Q: What does r2SCAN meta-GGA give for a Sr-for-Y substitution in YAG (Y3Al5O12) [Ia-3d, #230] (remark: this charge state isn't settled)?
A: The Q_Bader(Sr), q = +3 is 1.62 e.

Q: What does ωB97M-V//r2SCAN+rVV10 give for the reaction OH* + tBuOH → OtBu* + H2O (surface group's replacement) on hydroxylated bixbyite In2O3(111) surface with a bridging OH density of 3.4 nm⁻² (1.78 nm² supercell) (remark: not checked against measurements)?
A: The adsorption energy before reaction (negative if bound) is -1.33 eV.